First-principles data

| crystal | symmetry | theory | remark | highest-frequency Γ mode without LO–TO splitting [cm⁻¹] |
|---|---|---|---|---|
| rhombohedral ZnTlAs3O6 | No. 146 | MACE-MPA-0 (machine-learned potential) | without LO-TO splitting | 761 |